{"formula": "Ta3ReS8", "sg": "P-6m2", "xc": "rev-vdW-DF2", "formation energy per atom [eV per atom]": -1.0}
{"formula": "HgMg5Se4Te2", "sg": "P3m1", "xc": "GGA-PBEsol", "formation energy per atom [eV per atom]": -0.9}
{"formula": "Cr3Fe", "sg": "Pm-3n", "xc": "PET-OMat-S (machine-learned potential)", "formation energy per atom [eV per atom]": 0.0}
{"formula": "Mn2IrCo3Ga2", "sg": "P-4m2", "xc": "r²SCAN", "formation energy per atom [eV per atom]": -0.3}
{"formula": "cadmium chloride", "case": "2D sheet", "xc": "GGA-PBEsol", "formation energy per atom [eV per atom]": -1.1}
{"formula": "HfZrNi2Au2Al2", "sg": "P3m1", "xc": "SCAN", "formation energy per atom [eV per atom]": -0.8}
{"formula": "KAgC2N2", "sg": "R-3m", "xc": "DFT-LDA", "formation energy per atom [eV per atom]": 0.1, "experiment": "KAgC2N2 (P-31c): formation enthalpy -16.3 kJ/mol, or -0.0282 eV/atom (298.15 K)"}
{"formula": "Ba2TaGeO6", "sg": "P4/mmm", "xc": "GGA-PBEsol", "formation energy per atom [eV per atom]": -2.7}
{"formula": "CrPt3", "sg": "Pmmn", "xc": "DFT-LDA", "remark": "not the ground state; doubtful: it includes the strain energy of another functional's geometry", "formation energy per atom [eV per atom]": -0.1}
{"formula": "Ni12AlP3", "sg": "P4/mmm", "xc": "DFT-LDA", "remark": "doubtful: it includes the strain energy of another functional's geometry", "formation energy per atom [eV per atom]": -0.4}
{"formula": "TaNbN2", "sg": "Pmm2", "case": "Pmm2 chemical order, 25% hetero-pairs", "xc": "r²SCAN", "formation energy per atom [eV per atom]": -1.4}
{"formula": "Pb2HfNbO6", "sg": "P4/mmm", "xc": "rSCAN", "remark": "doubtful: it includes the strain energy of another functional's geometry", "formation energy per atom [eV per atom]": -2.5}
{"formula": "Ba2AlNbO6", "sg": "Fm-3m", "xc": "HSE", "formation energy per atom [eV per atom]": -3.1}
{"formula": "K3RbHgP2", "sg": "R3m", "xc": "r²SCAN", "formation energy per atom [eV per atom]": -0.5}
{"formula": "Hf3B2", "sg": "P4/mbm", "xc": "r²SCAN+SOC", "formation energy per atom [eV per atom]": -0.5}
{"formula": "ZnLuAlSe4", "sg": "I-4", "xc": "AM05", "formation energy per atom [eV per atom]": -1.0}
{"formula": "YIn2AlN4", "sg": "P4/mmm", "xc": "RPA@r²SCAN", "formation energy per atom [eV per atom]": -0.5}
{"formula": "Rh2CoAl3", "sg": "Cmmm", "xc": "GGA-PBEsol", "formation energy per atom [eV per atom]": -0.9}
{"formula": "Zr6MnNi", "sg": "I4/mmm", "xc": "optPBE-vdW", "remark": "doubtful: it includes the strain energy of another functional's geometry", "formation energy per atom [eV per atom]": -0.1}
{"formula": "CuGaTi2S6", "sg": "R3", "xc": "MACE-MPA-0 (machine-learned potential)", "formation energy per atom [eV per atom]": -0.9}
{"formula": "GeC", "sg": "P-6m2", "xc": "GGA-PBEsol", "formation energy per atom [eV per atom]": 1.5}
{"formula": "RuNi3", "sg": "Pm-3m", "xc": "DFT-LDA", "formation energy per atom [eV per atom]": 0.1}
{"formula": "Ga4TeS3", "sg": "C2/m", "case": "P1 chemical order, 44% hetero-pairs", "xc": "r²SCAN+D3(BJ)", "remark": "doubtful: it includes the strain energy of another functional's geometry", "formation energy per atom [eV per atom]": -0.7}
{"formula": "Na2AgTlF6", "sg": "R3", "xc": "PET-MAD-S 1.6 (machine-learned potential)", "formation energy per atom [eV per atom]": -2.3}